formula & symmetry & system & functional & remark & quadrupole coupling eQVzz/h of ²⁷Al [MHz] & net spin on the atom (in its Voronoi cell) [electrons] \\
\hline
α-aluminum oxide & R-3c & V(O)-H(i), charge 0, spin 1/2, about C1 symmetry, nucleus: Al with 1 H at 1.81 Å and 5 O at 1.85 to 2.04 Å, 3.6 Å from the atom with the most spin & r2SCAN on HSE06 geometries & this charge is never the stable one & 4.06 & 0.012 \\